Calculated properties

rev-vdW-DF2 predicts that the band of the torsion of OH bonded to Si (mixed with the rock of CH3 bonded to C; the higher in wavenumber of 2 such; one mode per cell) at the reacting site after the step O-H* + SiMe3(NEt2) → O-SiMe2(NEt2)* + CH4 on α-cristobalite SiO2(101) with 4.9 single silanols per nm² (1.6 nm² cell) (remark: not checked against measurements; the product may have lower forms) has an infrared intensity I$_⊥$ (per cell, field perpendicular to the surface plane) of 14 km/mol.